monoclinic IGZO (InGaZnO₄) (space group P2/m), platinum dopant on a gallium site, with its cations ordered, in its lowest form at each charge by HSE06 (remark: not checked against measurements) → relaxation volume in charge state 0 6.1 Å³